Calculated properties

Calculations on an O atom (bonded to 2 In and 1 Zn; 2.84 Å from the defect) at an O vacancy holding two H (charge +2; as one H on metal and a hydroxyl; the missing O was bonded to 1 In and 3 Zn; nearest metals Zn at 1.9 Å, Zn at 2.0 Å, Zn at 2.4 Å, In at 2.6 Å and Ga at 3.1 Å) in amorphous In-Ga-Zn-O (In:Ga:Zn = 1:1:4) with r²SCAN (remark: such values missed their lab check; a learned potential made the glass) yield a quadrupole coupling C_Q of ¹⁷O of 5.97 MHz and a field-gradient asymmetry η of 0.32.
With RPBE//rev-vdW-DF2, we obtain for the CoI* → Co* + I* step on the (100) surface of CoSi with mixed Co/Si termination an activation barrier from the adsorbed reactant of 0.78 eV.
Calculations on the gas-phase dissociation tBuNHNH2⁺ → (CH3)3CNNH2⁺ + H (parent molecule: tert-butylhydrazine) with ωB97M-V//ωB97X-D3(BJ) (remark: not checked against measurements) yield a dissociation energy at 0 K of 2.71 eV.
With ωB97X-D3(BJ), we obtain for gaseous GaCl(AsH3)⁻ (doublet, anion of: (arsine)chlorogallium) a Hirshfeld charge on the Ga atom of -0.43 e, a Hirshfeld charge on the Cl atom of -0.47 e, a Hirshfeld charge on the arsine ligand of -0.10 e, a Hirshfeld spin population on the Ga atom of 0.84, a Hirshfeld spin population on the Cl atom of 0.05 and a Hirshfeld spin population on the arsine ligand of 0.11.
With PBEsol, we obtain for the band of the bend of OH bonded to Si (the lower in wavenumber of 2 such; one mode per cell) at the reacting site after the step O-H* + SiMe3(NMe2) → O-SiMe2(NMe2)* + CH4 on SiO₂ (amorphous, surface OH: 4.1 nm⁻²) (cell area 1.5 nm²) (remark: not checked against measurements; one small patch, and a learned potential made the glass; the product may have lower forms; rough, from few k-points) an infrared intensity (per cell, summed over both in-plane directions) of 10 km/mol.
With RPBE, we obtain for fluorine at the Σ5 (310)[001] symmetric tilt grain boundary in fcc iridium (one segregated atom for every 0.94 nm² of boundary) (remark: only its sign in r2SCAN was checked against measurements; a lower, rearranged form isn't counted) a Rice-Wang change in the work of separation per solute atom (negative if embrittling) (solute left where the cleavage finds it) of -2.34 eV.
With r2SCAN+rVV10, we obtain for the reaction Hf* + 2 Al(CH3)3(g) → [2 Al in Hf's place, with 2 CH3 adsorbed]* + Hf(CH3)4(g) at a top Hf atom (originally bonded to 5 O) on bare amorphous HfO2 (1.19 nm² cell) (remark: not checked against measurements; one patch of a glass that a learned potential made; the new atom lies far from the old one's site) a reaction energy of the conversion of -1.19 eV.
With r2SCAN+rVV10, we obtain for an inhibitor layer of bis(dimethylamino)dimethylsilane (bound by SiMe2(NMe2)2 → SiC4H12N* + C2H6N*) on TiN (100), bare (inhibitor coverage 0.6 nm⁻² (molecules), 1.78 nm² cell) a work function of 2.55 eV.
Calculations on the pre-reactive complex for gas-phase ligand exchange between MoO₂Br₂ and Zn(C₂H₅)₂ to form MoO₂(C₂H₅)Br and Zn(C₂H₅)Br (singlet state) with ωB97X-D3(BJ) yield a Mo-Br distance (bond that the reaction breaks) of 2.38 Å, a Mo-Br Mayer bond order (bond that the reaction breaks) of 1.07, a Zn-C distance (bond that the reaction breaks) of 1.96 Å, a Zn-C Mayer bond order (bond that the reaction breaks) of 0.96, a Mo-C distance (bond that the reaction forms) of 3.74 Å and a Mo-C Mayer bond order (bond that the reaction forms) of 0.00.
With ωB97X-D3(BJ), we obtain for gaseous GeMe3(NC4H8) (name: trimethyl(pyrrolidino)germane) a zero-point energy of 6.270 eV.
Calculations on interstitial Ge in InGaZnO4 in P2/m (with its cations ordered, in the lowest form on its migration path) with r²SCAN (remark: a rival form or path lies close; not checked against measurements) yield a lowest principal value of the elastic dipole (positive if it expands the crystal) (charge +2, Fermi level at the valence band top) of 19.4 eV, a middle principal value of the elastic dipole (positive if it expands the crystal) (charge +2, Fermi level at the valence band top) of 21.9 eV and a highest principal value of the elastic dipole (positive if it expands the crystal) (charge +2, Fermi level at the valence band top) of 44.6 eV.
With harmonic transition-state theory on RPBE//rev-vdW-DF2, we obtain for the reaction Co(Cp)* → Co* + (Cp)* on Co/Si-terminated CoSi2(110) a log10 of the forward rate constant in s⁻¹ (200 °C) of 12.1, a log10 of the forward rate constant in s⁻¹ (300 °C) of 12.4, a log10 of the forward rate constant in s⁻¹ (400 °C) of 12.7 and a log10 of the backward rate constant in s⁻¹ (300 °C, per site at unit coverages) of 8.8.
Calculations on charge-compensated Y/Ga co-doped polar orthorhombic ZrO₂ (Pca2_1) with Y on 6.25% and Ga on 6.25% of cation sites and vacancies on 3.12% of O sites (σ = 0, Zr₂₈Y₂Ga₂O₆₂ SQS (one configuration), monodomain, direction 1 = longest axis, direction 3 = +P defined from the fluorite structure) with HSE06 (remark: not checked against measurements; the polar phase is strongly distorted) yield a piezoelectric constant e31 of -0.49 C/m², a piezoelectric constant e32 of -1.31 C/m², a piezoelectric constant e15 of -0.04 C/m² and a piezoelectric constant e24 of 0.75 C/m².
With DD-PBE0 on HSE06 geometries, we obtain for a V(Hf) center in hafnon (hafnium(IV) silicate) (charge -1, spin 1/2, about C1 symmetry, nucleus: Hf with 8 O at 2.09 to 2.28 Å, 4.23 Å from the atom with the most spin) (remark: this charge is never the stable one) a net spin on the atom (in its Voronoi cell) of 0.000 electrons.
Calculations on an O atom (bonded to 1 In and 2 Ga; 3.39 Å from the defect) at interstitial H (charge +1; as a hydroxyl; nearest metals Ga at 2.4 Å, In at 2.7 Å, In at 2.7 Å, Ga at 2.9 Å and Ga at 3.1 Å) in amorphous In-Ga-Zn oxide (In:Ga:Zn = 4:1:1) with HSE06 on r2SCAN geometries (remark: such values missed their lab check; a learned potential made the glass) yield a quadrupole coupling C_Q of ¹⁷O of 4.74 MHz.
Calculations on charge-compensated Al/Ge co-doped polar orthorhombic HfO₂ (Pca2_1) with Al on 12.5% and Ge on 6.25% of cation sites and vacancies on 3.12% of O sites (σ = 0, Hf₂₆Al₄Ge₂O₆₂ SQS (one configuration), monodomain, direction 1 = longest axis, direction 3 = +P defined from the fluorite structure) with r2SCAN+rVV10 (remark: not checked against measurements; the polar phase is strongly distorted) yield a piezoelectric constant d33,f of a clamped film (along c) of -6.42 pm/V.